ScN, (001) film, ~9 Å thick / GGA-PBE / unit-cell edge length a: 3.186 angstrom / average nearest-neighbor distance: 2.192 angstrom / thickness t measured between outermost atomic centres: 6.667 angstrom